We ran r2SCAN meta-GGA on copper incorporated on the niobium sublattice (Cu_Nb) in NbSi2 in P6222 (remark: not checked against measurements) and found that its dissolution energy of Cu with elemental bulk Cu and Nb as reference states is 3.59 eV.
We ran optB86b-vdW on r²SCAN geometries on W on Nb's site in NbAl3 in I4/mmm (remark: not checked against measurements) and found that its dissolution energy of W with elemental bulk W and Nb as reference states is 1.04 eV.
We ran optB86b-vdW on r²SCAN geometries on Cr on Al's site in RuAl in Pm-3m (rich limits set by the pure elements or spontaneous vacancies, ignoring other compounds) (remark: not checked against measurements) and found that its solution energy of Cr under Ru-rich conditions, relative to bulk Cr is -0.07 eV and its solution energy of Cr under Al-rich conditions, relative to bulk Cr is 1.18 eV.
We ran PBEsol on r²SCAN geometries on Au on Ta's site in TiTaN2 in I41/amd (an ordered alloy) (remark: not checked against measurements) and found that its dissolution energy of Au with elemental bulk Au and Ta as reference states is 6.26 eV.
When gold incorporated on the niobium sublattice (Au_Nb) in Nb4N3 in I4/mmm (most favorable crystallographically distinct site) is calculated with r2SCAN meta-GGA (remark: not checked against measurements), the dissolution energy of Au with elemental bulk Au and Nb as reference states is 3.62 eV.
We ran optB86b-vdW on r²SCAN geometries on W on Al's site in Mo3Al in Pm-3n (rich limits set by the pure elements or spontaneous vacancies, ignoring other compounds) (remark: not checked against measurements) and found that its solution energy of W under Mo-rich conditions, relative to bulk W is 0.77 eV and its solution energy of W under Al-rich conditions, relative to bulk W is 1.68 eV.
When chromium at an interstitial site (Cr_i) in RuSi in Pm-3m is calculated with optB86b-vdW on r²SCAN geometries (remark: not checked against measurements; it pushes an atom of Si off its site), the E_sol(Cr) vs. bulk Cr is 6.35 eV.
We ran r²SCAN+rVV10 on rescaled r²SCAN geometries on one Br atom captured by the W monovacancy in WC in P-6m2 (Br coordinated by 6 C and 2 W, vacancy formation energy included, Br referenced to Br2 gas and removed W to elemental W) (remark: not checked against measurements) and found that its E_sol (no ZPE) is 9.37 eV and its heat of solution with the ZPE correction calculated in r2SCAN is 9.38 eV.
We ran RPBE on r²SCAN geometries on platinum incorporated on the titanium sublattice (Pt_Ti) in Ti3SiC2 in P63/mmc (most favorable crystallographically distinct site) (remark: not checked against measurements) and found that its dissolution energy of Pt with elemental bulk Pt and Ti as reference states is 2.62 eV.
When one Ar atom captured by the Ta monovacancy in Ta2N in P-31m (Ar neighbors: 4 N + 5 Ta, incl. vacancy formation energy, μ(Ar) from Ar(g), μ(Ta) from elemental Ta) is calculated with r²SCAN+rVV10 on rescaled r²SCAN geometries (remark: not checked against measurements), the E_sol (no ZPE) is 7.82 eV and the heat of solution with the ZPE correction calculated in r2SCAN is 7.87 eV.
When silver incorporated on the silicon sublattice (Ag_Si) in NiSi2 in Fm-3m is calculated with RPBE on r²SCAN geometries (remark: not checked against measurements), the dissolution energy of Ag with elemental bulk Ag and Si as reference states is 0.52 eV.
When germanium incorporated on the gold sublattice (Ge_Au) in AuAl2 in Fm-3m (chemical-potential range limited by precipitation of the pure elements or by vacancies forming spontaneously, without other compounds as competing phases) is calculated with RPBE on r²SCAN geometries (remark: not checked against measurements), the solution energy of Ge under Au-rich conditions, relative to bulk Ge is 1.53 eV and the solution energy of Ge under Al-rich conditions, relative to bulk Ge is 0.28 eV.